DFT results

| compound | symmetry | functional | remark | formation energy from the elements [eV atom⁻¹] |
|---|---|---|---|---|
| Bi₃Cd₄Na₂K₂As | No. 107 | LAK | doubtful: it includes the strain energy of another functional's geometry | -0.3 |
| RaSrPd2O6 | P3m1 | DFT (LDA) | doubtful: it includes the strain energy of another functional's geometry | -1.8 |
| CdFr₂Te₂ | No. 72 | r²SCAN+SOC | - | -1.1 |
| Hg6S2Se3Te | P3m1 | r²SCAN+rVV10 | - | -0.2 |
| LiYSTe | No. 166 | PET-OMAD-S (machine-learned potential) | - | -1.6 |
| Ga₃MgCa | No. 119 | MS2 | - | -0.4 |
| InAuS₂ | No. 166 | DFT-PBEsol | - | -0.4 |
| GaIn₃PAs₃ | No. 160 | PET-OMAD-S (machine-learned potential) | - | -0.2 |
| TiZrBi | I4/mmm | DFT-r2SCAN | - | -0.2 |
| Ba2CaPbSe4 | P2/m | DFT-r2SCAN | - | -1.9 |
| SnGaZn₄ | No. 47 | r²SCAN+SOC | - | 0.2 |
| Hf₂ZrS₂Se₄ | No. 156 | rVV10 | - | -1.4 |
| NaK₂As | No. 216 | DFT-HSE06 | - | -0.4 |
| PdNiCo₄Y₆ | No. 139 | SevenNet-0 (machine-learned potential) | - | -0.3 |
| Mo₂Ti₂S₅Se₃ | No. 156 | BEEF-vdW | doubtful: it includes the strain energy of another functional's geometry | -0.9 |
| RbSe | No. 71 | DFT-r2SCAN | - | -1.1 |